{"formula": "Li2B3O4N", "sg": "Cmc21", "xc": "HSE06 hybrid DFT", "calculated Eg^dir [eV]": 8.21}
{"formula": "Mo2O2BrCl5", "sg": "Pc, #7", "xc": "r²SCAN+U+rVV10", "shear modulus of elasticity [GPa]": 13, "Young's modulus E [GPa]": 30}
{"formula": "Li2TaO3", "sg": "Ama2", "xc": "r2SCAN meta-GGA", "mean atomic volume [Å³ per atom]": 9}
{"formula": "NbSbSe4", "sg": "P-1, #2", "xc": "r²SCAN+rVV10", "ρ [g/cm^3]": 5.71, "energy above the convex hull of competing phases [meV atom⁻¹]": 43, "cohesive energy per atom [eV per atom]": 3.99}